DFT results

compound & method & remark & result \\
\hline
Hf₀.₉₄Si₀.₀₆Ox glass & DFT (r2SCAN) & a learned potential made the glass & DC dielectric constant 16.919 \\
Se₀.₆₂Te₀.₃₁Ge₀.₀₇ glass & r2SCAN+rVV10 & a learned potential made the glass & mass per unit volume 4.82 g/cm³ \\
Zn₀.₄₉Ge₀.₂₂Hf₀.₁₇Sn₀.₁₂O₁.₅₁ glass & r2SCAN+rVV10 & a learned potential made the glass & mean Born effective charge of germanium 3.51 e; mean Born effective charge of hafnium 4.80 e; mean Born effective charge of oxygen -2.09 e; mean Born effective charge of tin 4.00 e; mean Born effective charge of zinc 2.21 e \\
Ta₀.₈₃Al₀.₁₇O₂.₃₃ glass & r2SCAN+rVV10 & a learned potential made the glass; this method failed its lab check; its conductivities tend to be low & kAF (T = 100 K) 0.346 W m-1 K-1; kAF (T = 150 K) 0.465 W m-1 K-1; kAF (T = 200 K) 0.551 W m-1 K-1; kAF (T = 250 K) 0.615 W m-1 K-1; kAF (T = 400 K) 0.728 W m-1 K-1; kAF (T = 500 K) 0.767 W m-1 K-1 \\
Al₀.₅₅Si₀.₄₅O₁.₇₂ glass & r2SCAN+rVV10 & a learned potential made the glass & harmonic vibrational heat capacity per unit mass at 500 K 0.993 kJ/(kg K); harmonic vibrational heat capacity per unit mass at 600 K 1.05 kJ/(kg K) \\
Se₀.₅₄Sb₀.₂₇Ge₀.₁₉ glass & r2SCAN+rVV10 & a learned potential made the glass & harmonic vibrational heat capacity per unit mass at 100 K 0.206 kJ/(kg K); harmonic vibrational heat capacity per unit mass at 150 K 0.240 kJ/(kg K); harmonic vibrational heat capacity per unit mass at 200 K 0.255 kJ/(kg K); harmonic vibrational heat capacity per unit mass at 250 K 0.263 kJ/(kg K); harmonic vibrational heat capacity per unit mass at room temperature 0.268 kJ/(kg K); harmonic vibrational heat capacity per unit mass at 400 K 0.273 kJ/(kg K) \\
In₀.₈₅Si₀.₀₈Mg₀.₀₇O₁.₅ glass & r2SCAN+rVV10 & a learned potential made the glass & mass per unit volume 6.30 g/cm³ \\
In₀.₈₈Si₀.₁₂O₁.₅₆ glass & r2SCAN+rVV10 & a learned potential made the glass & harmonic vibrational heat capacity per unit mass at 500 K 0.442 kJ/(kg K); harmonic vibrational heat capacity per unit mass at 600 K 0.456 kJ/(kg K) \\